- gaseous W(CO)4(SMe2)⁺, doublet, cation of: tetracarbonyl(dimethyl sulfide)tungsten: ωB97X-D3(BJ) widest C–W–S angle 135 deg